DFT results

| compound | case | method | remark | net areal density of Rh atoms added per cycle at 100 °C [atoms/nm²] | net areal density of Rh atoms added per cycle at 200 °C [atoms/nm²] | net areal density of Rh atoms added per cycle at 300 °C [atoms/nm²] | net areal density of Rh atoms added per cycle at 400 °C [atoms/nm²] |
|---|---|---|---|---|---|---|---|
| thermal ALD of Rh on Rh(111) from RhH(PF3)4, then CH3CH(CH3)OH | doses: 10 Pa for 2 s then 100 Pa for 10 s, with 5 s purges | a mean-field microkinetic model on RPBE//rev-vdW-DF2 (worse than guessing on published processes) | this model missed its lab check; no growth of Rh; that may be false, as this functional puts deposition too far uphill | 0.00 | 0.00 | 0.00 | 0.00 |